Simulation summary

We ran PBE+D3(BJ) on TiSn2Se6 in C2/m and found that its avg. interlayer spacing is 5.789 angstrom.

When Ba2ZrTiO6 in P4mm is calculated with MACE-MPA-0 (machine-learned potential), the atomic volume is 14.5 Å^3/atom.

When the (11-20) surface plane of Sn4PbS3Te2 in R3m (8.6 Å thick film) is calculated with HSE06, the electron affinity (EA) is 3.40 eV.

When neutral hydrogen at an interstitial site (H_{i}) in Ti2PtAu in P4/mmm (32-atom simulation cell) is calculated with PBEsol, the max. displacement of host atoms is 0.110 angstrom.